DFT results

When W diffusing interstitially in nickel disilicide [Fm3̄m] is calculated with r2SCAN (remark: not checked against measurements), the barrier to long-range 3D migration is 5.53 eV and the dissolution energy of W at the rate-limiting saddle point (reference: bulk tungsten) is 6.67 eV.
We ran r2SCAN on Fe diffusing interstitially in Ti₂CN [I4₁/amd] (ordered alloy) (remark: not checked against measurements) and found that its E_m along [100] is 0.40 eV, its barrier to long-range 3D migration is 1.06 eV and its dissolution energy of Fe at the rate-limiting saddle point (reference: bulk iron) is 6.89 eV.